DFT results

With PBEsol, we obtain for orthorhombic NbVSe5 (space group Pnma) a D_calc of 4.043 g/cm^3, an average distance from each atom to its closest neighbor of 2.314 Å, a unit cell dimension a of 14.60 Å, a cell parameter along the b axis of 7.133 Å, a unit-cell parameter c of 8.500 Å and an average distance from the Se site to its first coordination shell of 2.377 Å.

Calculations on hexagonal Al4SiC4 (-1.5% biaxial strain in the (0001) plane) with HSE06 yield an εzz (z normal to the (0001) plane) of 0.422 %.